DFT results

crystal, space group, functional, theoretical band gap [eV]
GaInS₆Sc₂, Pm, DD-PBE0, 2.99
InAl2P2N, Imm2, r²SCAN, 1.33